Computed values

- ZrAsPS6 (Pm): BLYP (remark: doubtful: it includes the strain energy of another functional's geometry) excess enthalpy over a mechanical mixture of P42/m ZrP2S6 and P42/m ZrAs2S6 0.774 meV per atom